Simulation summary

| compound | symmetry | case | method | remark | result | expt. |
|---|---|---|---|---|---|---|
| yttrium oxysulphide (Y₂O₂S) | C2/c | - | PBEsol | - | frequency of the lowest Γ-point optical mode (negative values denote imaginary frequencies) 82.69 cm^-1; mean electronic dielectric constant ε∞ 5.358; direction-averaged n(0) 2.315 | Y2O2S (P-3m1): refractive index = 2.15 |
| KInO₂ | P6₃/mmc | - | LDA | - | V/N 13.9 Å3/atom | - |
| BeCdO₂ | I4̄2d | 3 GPa | r2SCAN | - | frequency of the lowest Γ-point optical mode (negative values denote imaginary frequencies) 124.5 cm^-1; mean electronic dielectric constant ε∞ 4.233; direction-averaged n(0) 2.058; linear birefringence (e-ray index minus o-ray index) -0.016 | - |
| K₂PdO₂ | Cmc2₁ | - | PBEsol | - | hole effective mass (harmonic mean over directions) 2.434 m0; arithmetic mean of the Voigt and Reuss shear moduli 19.11 GPa; Young's modulus E in the Hill approximation 51.74 GPa; polycrystalline Poisson's ratio ν (Hill average) 0.354; longitudinal wave velocity of the polycrystalline aggregate 4.372 km/s | - |
| ZnLaYAl | F4̄3m | - | r2SCAN-L | - | V/N 24.9 Å3/atom | - |
| OsOCl₂ | Immm | - | rVV10 | - | V/N 18.7 Å3/atom | - |
| GeSi₃ | Pmmn | +3% equibiaxial strain in (001) | r2SCAN | - | strain energy 18.89 meV atom⁻¹; mean in-plane stress (negative in compression) 4.777 GPa | - |
| Tl₃TeBr | C2/m | - | SevenNet-l3i5 (machine-learned potential) | without LO-TO splitting | highest Γ-point phonon frequency 96 cm^-1 | - |
| BaYZn₄ | C2/m | - | r2SCAN | - | V/N 23.8 Å3/atom | - |
| TiRuNiAl | P4mm | - | MACE-MPA-0 (machine-learned potential) | - | arithmetic mean of the Voigt and Reuss shear moduli 83.50 GPa; Young's modulus E in the Hill approximation 217.4 GPa; stiffness matrix element C11 293.1 GPa; stiffness matrix element C12 135.5 GPa; stiffness matrix element C13 125.2 GPa; stiffness matrix element C33 288.2 GPa | - |
| ZnCd₄SSe₄ | Imm2 | - | PBEsol | doubtful | static dielectric constant 11.2 | - |
| Nb₂TaC₃ | Immm | - | PBEsol | without LO-TO splitting | highest Γ-point phonon frequency 638 cm^-1 | - |
| LaCo2Ge2 | I4/mmm | - | HSE06 | - | density of electronic states g(E) within roughly 0.4 eV on either side of the Fermi level 0.290 states/eV per atom | - |
| IrPdSi2 | Pmc21 | - | PET-OMat-S (machine-learned potential) | - | V/N 14.8 Å3/atom | - |
| FeCo2Ga | Fm-3m | - | r2SCAN | - | frequency of the lowest Γ-point optical mode (negative values denote imaginary frequencies) 225.6 cm^-1 | - |
| Ta₃ZrVN₅ | P3m1 | - | r2SCAN | - | crystallographic density Dx 11.79 g/cm³; mean NN distance 2.189 Å; a-axis lattice constant 2.937 Å; cell length c 14.23 Å; ⟨d⟩ from the Zr site to its 6 NNs 2.305 Å | - |
| YRhPO | P4/nmm | - | r2SCAN | - | ρab (phonon-limited, 300 K) 42.85 μΩ cm; phonon-induced electrical resistivity in the c direction at 300 K 2914 μΩ cm; electron-phonon coupling parameter 0.718; electronic mean free path at T = 300 K 3.995 nm | - |
| Hg₄Zn₂S₃Se₃ | P3m1 | - | LDA | - | frequency of the lowest Γ-point optical mode (negative values denote imaginary frequencies) 17.40 cm^-1 | - |
| CaIr₂BP | I4mm | - | PET-OMat-S (machine-learned potential) | - | formation energy per atom -0.69 eV/atom | - |
| Ga5P2AsSb2 | I-4m2 | - | r2SCAN | - | electron effective mass 0.07 m0 | - |
| Li2ZnSnS2Se2 | C2 | - | PBEsol | - | elastic-constant Debye temperature TD 246.4 K | - |
| Ti₂W | I4/mmm | +1.5% equibiaxial strain in (001) | EAM (force field) | - | frequency of the lowest Γ-point optical mode (negative values denote imaginary frequencies) 182.8 cm^-1 | - |
| CuZn₂AlTe₄ | I4̄2m | - | r2SCAN+D4 | - | electron effective mass 0.13 m0 | - |
| CaHfNbIr₂ | I4̄m2 | - | PET-OMat-S (machine-learned potential) | - | V/N 21.6 Å3/atom | - |